crystal & symmetry & method & remark & electron effective mass [m_e] \\
\hline
W₃MoS₃Se₅ & P3m1, No. 156 & vdW-DF-cx & - & 0.61 \\
tungsten molybdenum telluride (WMoTe₄) & P6̄m2, No. 187 & optB88-vdW & doubtful & 0.88 \\